DFT results

NiSnCl<sub>6</sub> [P-31c] by r²SCAN+U+rVV10 -> ρ<sub>calc</sub> 3.39 g/cm³, energy relative to the most stable decomposition products -33 meV per atom
BaSr<sub>2</sub>O<sub>3</sub> [P-3m1] by r²SCAN+rVV10 -> ρ<sub>calc</sub> 5.47 g/cm³, energy relative to the most stable decomposition products 20 meV per atom, cohesive energy per atom 5.40 eV/atom